With PET-OMat-S (machine-learned potential), we obtain for tetragonal Pd4Te(110) (P-42_1c) (3.8 Å thick) a surface energy per unit area of 1.0 J/m². With r2SCAN meta-GGA, we obtain for orthorhombic KHg2AlS4(100) (I222) (12.8 Å thick) a surface energy per unit area of 0.5 J/m². With r2SCAN meta-GGA, we obtain for orthorhombic La2AgCu(100) (Pmn2_1) (9.4 Å thick) a surface energy per unit area of 1.0 J/m². Calculations on the (100) surface of KAgF5 (C2/m) (4.2 Å film) with DFT (PBEsol) yield a surface energy per unit area of 0.1 J/m². With HISS, we obtain for hexagonal Ba3RhC3N3(0001) (P6_3/m) (5.7 Å thick) (remark: doubtful: it includes the strain energy of another functional's geometry) a surface energy per unit area of 0.5 J/m². Calculations on hexagonal Au2CuSn3(11-20) (P6_322) (11.1 Å thick) with vdW-DF3-opt2 (remark: doubtful: it includes the strain energy of another functional's geometry) yield a surface energy per unit area of 0.8 J/m². With r2SCAN meta-GGA, we obtain for tetragonal TaMn5Al4(101) (P4/mmm) (11.7 Å thick) a surface energy per unit area of 2.0 J/m². Calculations on hexagonal WRh3(10-10) (P6_3/mmc) (4.7 Å thick) with r2SCAN+SOC (remark: doubtful: it includes the strain energy of another functional's geometry) yield a surface energy per unit area of 2.6 J/m². Calculations on tetragonal Y2Rh2Au(100) (P4/mbm) (7.1 Å thick) with HSE06 hybrid DFT (remark: doubtful: it includes the strain energy of another functional's geometry) yield a surface energy per unit area of 1.5 J/m². Calculations on monoclinic CuIrS2(100) (C2/m) (11.7 Å thick) with DFT (PBEsol) yield a surface energy per unit area of 0.9 J/m². With r2SCAN+rVV10, we obtain for tetragonal RbKMgH4(100) (I4mm) (6.1 Å thick) a surface energy per unit area of 0.4 J/m². Calculations on cubic Cu3Si(311) (Pm-3m) (9.7 Å thick) with WC (remark: doubtful: it includes the strain energy of another functional's geometry) yield a surface energy per unit area of 1.9 J/m². Calculations on hexagonal Sc3Pd2In3(10-10) (P-62m) (19.2 Å thick) with r2SCAN+rVV10+SOC (remark: doubtful: it includes the strain energy of another functional's geometry) yield a surface energy per unit area of 1.7 J/m². In the lab, Ta (bcc, Im-3m) shows a mean surface energy of 2.8 J/m². Calculations on cubic Ta(311) (Im-3m) (4.5 Å thick) with PET-MAD-S 1.6 (machine-learned potential) yield a surface energy per unit area of 2.9 J/m². With GAM, we obtain for alpha-CuAlBr4(101) (P-42c) (15.0 Å thick) (remark: doubtful: it includes the strain energy of another functional's geometry) a surface energy per unit area of 0.1 J/m². With SCAN+rVV10, we obtain for the (11-20) surface of Ag4Al3 (R3m) (5.8 Å film) (remark: doubtful: it includes the strain energy of another functional's geometry) a surface energy per unit area of 1.2 J/m². Calculations on rhombohedral Au3ZnSn3(0001) (R-3) (11.5 Å thick) with PET-OMAD-S (machine-learned potential) yield a surface energy per unit area of 0.3 J/m². Calculations on tetragonal LaYAgZn(110) (P4mm) (7.7 Å thick) with r2SCAN+SOC (remark: doubtful: it includes the strain energy of another functional's geometry) yield a surface energy per unit area of 1.0 J/m². Calculations on orthorhombic CaAu2Zn5(100) (Immm) (9.5 Å thick) with vdW-DF3-opt2 (remark: doubtful: it includes the strain energy of another functional's geometry) yield a surface energy per unit area of 1.0 J/m². Calculations on trigonal KMgSbCl6(11-20) (P312) (6.7 Å thick) with SCAN+rVV10 (remark: doubtful: it includes the strain energy of another functional's geometry) yield a surface energy per unit area of 0.2 J/m². With HSE06 hybrid DFT, we obtain for orthorhombic Ca2Pt2Cd(010) (Immm) (5.8 Å thick) (remark: doubtful: it includes the strain energy of another functional's geometry) a surface energy per unit area of 1.0 J/m². Calculations on monoclinic Ti2Te3(010) (C2/m) (3.7 Å thick) with PET-MAD-S 1.6 (machine-learned potential) yield a surface energy per unit area of 0.5 J/m². Calculations on monoclinic MnFeS3(010) (P2_1/m) (9.7 Å thick) with MACE-MPA-0 (machine-learned potential) yield a surface energy per unit area of 0.5 J/m². Calculations on cubic FeSi(110) (Pm-3m) (5.8 Å thick) with DFT (PBEsol) yield a surface energy per unit area of 2.1 J/m².